First-principles data

Al₃BN₄ (#160) by PBEsol → formation enthalpy -1.18 eV atom⁻¹
Ti₅VAu₂ (#115) by r2SCAN+D3(BJ)-ATM → formation enthalpy -0.35 eV atom⁻¹
BaPtGaSn₂ (#107) by PET-OMat-S (machine-learned potential) → formation enthalpy -0.68 eV atom⁻¹
Mg2Cd2Se2TeS (P1) by mBEEF → formation enthalpy -1.01 eV atom⁻¹
Sc₂InAuO₆ (#2) by SOGGA11 (remark: doubtful: it includes the strain energy of another functional's geometry) → formation enthalpy -1.74 eV atom⁻¹
MgSn₅ (#189) by PBEsol+SOC → formation enthalpy -0.05 eV atom⁻¹
Cr2Se3S (Cm) by rVV10 (remark: doubtful) → formation enthalpy -0.48 eV atom⁻¹
Nb4Mo3Pt (Pmmm) by LDA (remark: doubtful: it includes the strain energy of another functional's geometry) → formation enthalpy -0.21 eV atom⁻¹
InAlSe2 (Cm) by HSE06 → formation enthalpy -0.77 eV atom⁻¹
Ni₃AuIn₈ (#221) by PBEsol → formation enthalpy -0.17 eV atom⁻¹
V₂Al (#139) by RPA@r2SCAN → formation enthalpy -0.20 eV atom⁻¹
In₅Ga₂P₇ (#119) by r²SCAN → formation enthalpy -0.39 eV atom⁻¹
Ge7S2SeTe4 (R3m) by rev-vdW-DF2 (remark: doubtful: it includes the strain energy of another functional's geometry) → formation enthalpy -0.20 eV atom⁻¹
TaTiRu₃ (#63) by MS-PBEl → formation enthalpy -0.41 eV atom⁻¹
WTiS₂Se₂ (#187) by BEEF-vdW → formation enthalpy -0.85 eV atom⁻¹
InAlTe₃ (#12) by r2SCAN+D3(BJ) → formation enthalpy -0.39 eV atom⁻¹